DFT-PBEsol run on monoclinic titanium niobium silicide (TiNbSi4) [No. 12], W_Nb, 16.7% W-doped finished: density of states within about 0.4 eV of the Fermi level = 0.429 states/eV per atom
DFT (r2SCAN) run on monoclinic Ba4SiCl4 [No. 12] finished: mean electron mass = 0.58 m_e